Computed values

r2SCAN+rVV10 predicts that one NH3 molecule in GeSe2 (amorphous) (at one cell's bottleneck, centred 2 Å from the nearest atom of the undisturbed glass, closest contact H to Se 2.40 Å, at the transition state) (remark: a learned potential made the glass; a lower path may be missing; the top is approximate, as no saddle converged) has an overall charge on the molecule by Bader partitioning of 0.04 e, a maximum bond length in the molecule of 1.025 angstrom, a greatest distance moved by any atom of the glass of 1.33 angstrom and an E_strain (glass) of 0.81 eV.

r2SCAN gives an In atom (bonded to 6 O; 3.51 Å from the defect) at an O vacancy with one H 3.4 Å away (charge -1; as H on metal; the missing O was bonded to 2 Ga and 2 Zn; the metals nearest to the vacant site are Zn at 1.3 Å, Zn at 1.6 Å, Ga at 2.3 Å, In at 2.8 Å and Ga at 3.2 Å) in amorphous InGaZnO4 (cooled at 3 K/ps) (remark: such values missed their lab check, which had only other elements; a learned potential made the glass; it may ionize in a larger cell; metals trap two of the electrons, and in HSE06 such forms are almost never as stable as charge +1) a ¹¹⁵In NMR quadrupolar coupling parameter C_Q of -226 MHz and a quadrupolar asymmetry parameter ηQ of 0.72.

harmonic transition-state theory on r2SCAN+rVV10//rev-vdW-DF2 gives the reaction SiH3N(CH3)2* → SiH2N(CH3)2* + H* on Si-terminated CoSi2(111) precovered with 3.6 CO per nm² (1.12 nm² cell) (remark: the same calculation in rev-vdW-DF2 missed its lab check on clean surfaces' barriers; may be too fast, as any rise to the separated fragments isn't counted) a log10 of the rate constant of the forward reaction in s⁻¹ at 200 °C of 6.8, a log10 of the rate constant of the forward reaction in s⁻¹ at 300 °C of 7.7 and a log10 of the rate constant of the forward reaction in s⁻¹ at 400 °C of 8.3.

ωB97X-D3(BJ) gives the TaBr5 + H2O2 → Ta(OOH)Br4 + HBr TS (protolysis, gas phase) (singlet path) a Ta-Br distance (breaking bond) of 2.84 angstrom, a Ta–Br Mayer BO (bond being broken) of 0.50, a H-O distance (breaking bond) of 1.44 angstrom, a H–O Mayer BO (bond being broken) of 0.20, an interatomic distance R(Ta-O) of the incipient bond of 2.04 angstrom and a Mayer bond order of the forming Ta-O bond of 0.89.

rev-vdW-DF2 predicts that the band of the Hf-O stretch of OH bonded to Hf (one mode per cell) at the reacting site before the step O-H* + MoOCl4 → O-MoOCl3* + HCl on hydroxylated monoclinic HfO2(-111), with 2.3 terminal OH and 2.3 bridging OH per nm² (1.3 nm² cell) (remark: not checked against measurements; other bonds also changed, which the equation doesn't show; less sure, as it couples to atoms that were held) has an IR intensity per cell from the dynamic dipole normal to the surface of 25 km/mol.

harmonic transition-state theory on r2SCAN+rVV10//rev-vdW-DF2 gives the reaction H2* + Cl* → HCl* + H* on Ni-terminated δ-Ni2Si(100) (axes b < a < c) precovered with 5.7 Cl per nm² (1.05 nm² cell) (remark: the same calculation in rev-vdW-DF2 missed its lab check on clean surfaces' barriers) a log₁₀(k1/s⁻¹), forward step, per site with θ = 1 for each adsorbed reactant, T = 200 °C of 1.1, a log₁₀(k1/s⁻¹), forward step, per site with θ = 1 for each adsorbed reactant, T = 300 °C of 3.1 and a log₁₀(k1/s⁻¹), forward step, per site with θ = 1 for each adsorbed reactant, T = 400 °C of 4.5.

r2SCAN-D4/SMD//B3LYP-D4 with no outer waters and a literature proton hydration energy gives the reaction [Ta(HPO4)(OH)4(H2O)]⁻(aq) ⇌ [TaO(HPO4)(OH)3(H2O)]²⁻(aq) + H⁺(aq) (ligand, in any protonation state: phosphate) (remark: the same calculation in ωB97M-V/SMD missed its lab check; the method's mean absolute error on like measurements is 4.0 log units) a negative base-10 logarithm of the acid dissociation constant at 25 °C of 7.0.

r2SCAN predicts that Pt diffusion along the Σ11 (113)[1-10] symmetric tilt grain boundary in fcc Ir (remark: this method missed its lab check) has an activation energy for diffusion along [1-10] (including any defect formation energy) of 2.64 eV, an activation energy for diffusion along [33-2] (including any defect formation energy) of 3.72 eV, an activation energy in the easiest direction minus the bulk value of -1.52 eV and a ΔQ + E_seg for the direction of lowest activation energy, with ΔQ = Qgb − Q_bulk of -1.69 eV.

HSE06 predicts that substitutional yttrium on the magnesium site (YMg) in MgZn7Se8 [F-43m] (an ordered alloy) has a r_min(Y–Se), charge state q = +1 of 2.67 angstrom and an off-centre displacement of the Y atom at charge +1 of 0.04 angstrom.

PBEsol on rescaled r2SCAN geometries gives P trapped at a vacancy of Ta in Ta2N [P-31m] (P next to 5 Ta and 1 N, host N displaced off the lattice sites) (remark: not checked against measurements; the lowest interstitial has a host atom off its site, which may take a high barrier to reach; in the undisturbed crystal it would dissolve less, bind to vacancies more strongly and perhaps move faster) a ZPE-uncorrected E_bind(P_i–vacancy) with attraction taken as positive of 2.43 eV and an energy released when the vacancy captures an interstitial P atom (positive if exothermic, with r²SCAN zero-point correction) of 2.45 eV.

RPBE gives Si [P63/mmc] (hexagonal-diamond structure, in shear on (0001) along [1-100], other stresses relaxed) (remark: not checked against measurements) an engineering shear strain γm corresponding to the stress maximum of 24.5 %.

HSE06 on r2SCAN geometries gives an O atom (neighbours Ga at 1.84 Å (which has 4 O), In at 2.02 Å (6 O), In at 2.10 Å (6 O); 2.98 Å from the defect) at an O vacancy (charge 0; the missing O was bonded to 2 Ga and 1 Zn; nearest metals Ga at 1.5 Å, Ga at 1.7 Å, Zn at 2.1 Å, Ga at 3.2 Å and In at 3.5 Å) in amorphous indium gallium zinc oxide with an atomic ratio of In:Ga:Zn = 10:1:1 (remark: such values missed their lab check; a learned potential made the glass; it may ionize in a larger cell) a ¹⁷O QCC (C_Q) of 5.40 MHz and a quadrupolar asymmetry parameter ηQ of 0.65.

one-shot HSE06 on r2SCAN+rVV10 orbitals and geometries gives a freestanding Hf0.5Zr0.5O2 membrane with (001) faces and 6 cation layers, derived from the polar oIII polymorph (Pca2_1) (polar axis c, Hf and Zr in alternate planes, 1×2 cell, with 2 × (OH⁻ added on the positive face and H⁺ added on the negative face), doped with 2 Lu for Hf and 1 O vacancy per 53 Å² cell, dopants in the outermost cation layer at the polarization's positive face) (remark: not checked against measurements; includes a lasting rearrangement of the host) a lutetium dissolution energy (bixbyite Lu2O3 in, monoclinic HfO2 out) of -0.107 eV per Lu.

optB88-vdW//rev-vdW-DF2 gives the reaction C2* → 2 C* on Si-terminated HfSi(210) (axes b < c < a) (remark: not checked against measurements; the surface itself rearranges) a reaction energy for separately adsorbed reactants and products of 0.70 eV.

harmonic transition-state theory on RPBE//rev-vdW-DF2 gives the reaction Al(C2H5)2(dmap)* → Al(C2H5)2* + dmap* on Al-terminated Ni2Al3(10-11) (dmap: 1-dimethylamino-2-propoxide) a log10 of the rate constant of the forward reaction in s⁻¹ at 200 °C of 10.1, a log10 of the rate constant of the forward reaction in s⁻¹ at 300 °C of 10.7, a log10 of the rate constant of the forward reaction in s⁻¹ at 400 °C of 11.1, a log10 of the backward rate constant in site⁻¹ s⁻¹ at 300 °C and unit coverages of 7.2 and a log10 of the reactive sticking coefficient at 300 °C of -5.7.

PBEsol gives the band of the Si-N stretch of NH2 bonded to Si (2 modes per cell) at the reacting site before the step N-H* + SiMe3Cl → N-SiMe3* + HCl on β-Si3N4(0001) with NH2 and NH coverages of 6.0 and 6.0 nm⁻² (1.5 nm² cell) (remark: not checked against measurements) an IR intensity per cell from the dynamic dipole normal to the surface of 35 km/mol.